{"compound": "theta-Al₂O₃", "system": "Al vacancy (V_Al), charge 0, spin 3/2, on the Al site with 4 O at a mean 1.77 Å, about C2 symmetry, nucleus: Al with 6 O at 1.85 to 2.02 Å, 1.9 Å from the atom with the most spin, mean of 4 alike", "method": "HSE06", "remark": "the ground state is unsure; the isotropic part lacks core polarization", "aluminum-27 A-tensor principal value closest to zero [MHz]": -7.22, "principal ²⁷Al hyperfine coupling of second-largest magnitude [MHz]": -8.36, "²⁷Al principal hyperfine constant A_ii (largest in magnitude) [MHz]": -8.52}
{"compound": "clean Si(001)-2x1 with its in-plane lattice constant changed by −1.5%", "system": "reaction In (second layer) + Si (top layer) → In (top layer) + Si (second layer) (direct exchange between the top two layers; the two bonded atoms swap places directly, with no adatom or vacancy to help), lateral cell area of 2.29 nm²", "method": "transition-state theory on RPBE//r2SCAN+rVV10", "remark": "not checked against measurements; the surface rearranged as it relaxed", "log10 of the rate constant in s⁻¹ at 400 °C": 9.4, "log10 of the rate constant in s⁻¹ at 600 °C": 10.3, "log10 of the rate constant in s⁻¹ at 800 °C": 10.9, "log10 of the rate constant in s⁻¹ at 1000 °C": 11.3}
{"compound": "gaseous GeMe3(vinyl)", "system": "name: trimethyl(vinyl)germane", "method": "ωB97X-D3(BJ)", "shortest distance from the central germanium atom to a ligand carbon atom [Å]": 1.945, "longest centre–ligand distance r_max(Ge–C) [Å]": 1.953, "minimum bond angle θ(C–Ge–C) [°]": 109, "widest angle at germanium between two Ge–C bonds [°]": 110}
{"compound": "phosphorus-doped oxide (PSG) with 1 P per 8 Si (Si₃₂P₄O₇₄ cell)", "system": "reaction P-O + NH3 → P-NH2 + H-O of one molecule with one P-O bond, transition state for one 1.59 Å P–O bond chosen for a low TS energy, attacked P bonded to 4 O, leaving O bonded to 2 P with a bond angle of 132°", "method": "r2SCAN+rVV10", "remark": "the glass is a bond-switching model; the highest of 2 saddles; a higher saddle may lie on the way", "interatomic distance from the attacked P center to the leaving-group O [Å]": 2.15, "distance of the molecule's nitrogen atom from the attacked phosphorus atom [Å]": 1.82, "distance between the attacking molecule's nitrogen and the transferring hydrogen [Å]": 1.03, "internuclear distance r from the migrating H to the leaving-group O [Å]": 2.28}
{"compound": "adsorbed La atom on Si-terminated LaSi₂(112) (ThSi₂ type)", "system": "bulk-truncated surface, most stable termination", "method": "r2SCAN", "remark": "this method missed its lab check on pure metals' adatoms; a lower path may exist; uses lower magnetic states in which it wasn't relaxed; this ideal face wouldn't be stable in equilibrium", "migration barrier along [1̄10] [eV]": 3.05, "activation energy for diffusion along [1̄10] (formation + migration), stoichiometric crystal at 300 °C [eV]": 6.14}
{"compound": "adlayer of acac on Al-terminated RuAl(100)", "system": "1.07 nm² cell, acac: acetylacetonate", "method": "rev-vdW-DF2", "remark": "not checked against measurements; lies above a mixture of thinner and denser layers in rev-vdW-DF2", "adlayer formation energy per adsorbate at 1.9 nm⁻², from CH₄(g), H₂O(g) and H₂(g) [eV]": 2.85}
{"compound": "gas-phase reaction GeMe3(iPr-amd) → GeMe3 + iPr-amd", "system": "iPr-amd: N,N'-diisopropylacetamidinato", "method": "a collision-limit estimate on ωB97M-V//PBE0-D3(BJ)", "remark": "not checked against measurements", "log10(k∞,max/s⁻¹) at 200 °C": -14.4, "log10(k∞,max/s⁻¹) at 300 °C": -8.2, "log10(k∞,max/s⁻¹) at 400 °C": -3.9}
{"compound": "splitting of chemisorbed SiHF₃ into adsorbed SiF₃ and a hydrogen adatom on Si-terminated C54-type TiSi₂(111)", "method": "RPBE//rev-vdW-DF2", "remark": "not checked against measurements; a pose with a barely broken bond is lower", "reaction energy E_rxn, non-interacting separate adsorbates [eV]": -0.17}
{"compound": "Be + Ir system (two neutral atoms in free space)", "system": "lowest-energy electronic solution found, vs. two non-interacting atoms", "method": "scalar-relativistic PBE0", "remark": "not checked against measurements; lacks spin-orbit coupling, which matters here", "interaction energy ΔE_int at 1.3 Å [eV]": 6.112, "interaction energy ΔE_int at 1.4 Å [eV]": 2.291, "interaction energy ΔE_int at 1.5 Å [eV]": -0.099, "interaction energy ΔE_int at 1.6 Å [eV]": -1.540}
{"compound": "AlClI₂_ads → AlI₂_ads + Cl_ads on aluminum-terminated Al₃Ta(110)", "method": "r2SCAN+rVV10//rev-vdW-DF2", "remark": "this method puts whole depositions too far uphill", "reaction energy E_rxn, non-interacting separate adsorbates [eV]": 0.46}
{"compound": "c-Si", "system": "As substitutional next to a Zn substitutional (As_Si–Zn_Si), lowest-energy configuration for each charge state", "method": "HSE06", "ε(0/−) − E_v [eV]": 0.33, "pressure dependence of the (0/-1) level above E_V, d(E_T − E_V)/dP [meV/GPa]": -4, "pressure coefficient of E_C − ε(0/-1) [meV/GPa]": -13}
{"compound": "a-InGaZnO₄ (cooling rate 270 K/ps)", "system": "Ga atom (neighbours O at 1.80, 1.81 and 1.90 Å; nearest metal Ga at 2.83 Å; 1.53 Å from the defect) with the most spin in its sphere at an O vacancy (charge +1; the missing O was bonded to 1 In and 2 Ga; nearest metals Ga at 1.5 Å, Ga at 1.7 Å, In at 2.4 Å, In at 3.4 Å and In at 3.7 Å)", "method": "r2SCAN", "remark": "a learned potential made the glass; this form is never the stable one in HSE06", "spin-up minus spin-down s-electron count in the atomic PAW sphere [electrons]": 0.065, "p contribution to the atom's net spin in its projector augmented-wave (PAW) sphere [electrons]": 0.087, "d contribution to the atomic spin moment inside the PAW sphere [electrons]": 0.008}